DFT results

[r2SCAN ΔSCF] low-density a-InGaZnO₄ model with ρ = 4.75 g·cm⁻³, In atom (neighbours O at 2.04, 2.09, 2.09 and 2.52 Å; H at 1.75 Å; nearest metal Zn at 3.05 Å; 1.75 Å from the defect) at an O vacancy holding two H (charge 0; as two H on metals; the missing O was bonded to 1 In, 1 Ga and 1 Zn; nearest metals Ga at 2.0 Å, Zn at 2.2 Å, In at 2.2 Å, Ga at 3.0 Å and Zn at 3.7 Å) (remark: not checked against measurements; a learned potential made the glass): core-level In 3d binding-energy shift (relative to its element's mean in the defect-free film) = 0.08 eV